We ran r2SCAN+SOC on free holes in PbB₄O₇ (lead tetraborate) (space group Pmn2₁) and found that its maximum PF/τ at 300 K is 6.2 ×10¹⁰ W/(m K² s), its maximum PF/τ at 600 K is 18 ×10¹⁰ W/(m K² s) and its maximum PF/τ at 900 K is 31 ×10¹⁰ W/(m K² s).
We ran PBEsol+U on GdVO3 (space group Pnma) and found that its frequency of the strongest IR mode is 429 cm^-1, its maximum IR mode intensity is 944 km/mol, its combined IR intensity of all vibrational modes is 4673 km/mol and its maximum polar-mode LO frequency ω_LO is 652 cm^-1.